{"formula": "rock-salt SrSe", "sg": "Fm-3m", "xc": "HSE06+D3", "formation energy [eV/atom]": -2.38, "expt.": "formation enthalpy -385.8 kJ/mol (298 K)"}
{"formula": "α-manganese sulphate", "xc": "vdW-DF3-opt2", "formation energy [eV/atom]": -1.51, "expt.": "formation enthalpy -1.84 eV/atom (orthorhombic)"}
{"formula": "SrO2", "sg": "I4/mmm", "xc": "LAK", "formation energy [eV/atom]": -2.10, "expt.": "formation enthalpy -153.6 kcal/mol (298 K)"}
{"formula": "Ba3Bi2TeO9", "sg": "P-3c1", "xc": "MS2", "formation energy [eV/atom]": -2.02}
{"formula": "α-diplatinum silicide", "xc": "BLYP", "formation energy [eV/atom]": -0.63, "expt.": "formation enthalpy -213 kJ/mol (298 K)"}
{"formula": "Nd2Te3", "sg": "Pnma", "xc": "rev-vdW-DF2", "formation energy [eV/atom]": -1.49, "expt.": "Nd2Te3 (phase not stated): formation enthalpy -190 kcal/mol (298 K)"}
{"formula": "TmPt2", "sg": "Fd-3m", "xc": "GGA-PBEsol", "formation energy [eV/atom]": -1.12}
{"formula": "tetragonal UB4 (uranium tetraboride)", "sg": "P4/mbm", "xc": "AM05", "formation energy [eV/atom]": -0.50, "expt.": "formation enthalpy -245.6 kJ/mol (tetragonal, 298 K)"}
{"formula": "alpha-KHF2", "sg": "I4/mcm", "xc": "vdW-DF2", "formation energy [eV/atom]": -2.39, "expt.": "formation enthalpy -927.7 kJ/mol, or -2.404 eV/atom (298.15 K)"}
{"formula": "matlockite-type lead bromofluoride", "xc": "GGA-PBE", "formation energy [eV/atom]": -1.66}
{"formula": "rhombohedral Zn2SiO4 (zinc silicate)", "sg": "R-3", "xc": "r2SCANh", "formation energy [eV/atom]": -2.30, "expt.": "formation enthalpy -1584 kJ/mol (willemite, 298 K)"}
{"formula": "beta-NaFeO2-type lithium gallium sulfide", "xc": "HSEsol", "formation energy [eV/atom]": -1.17}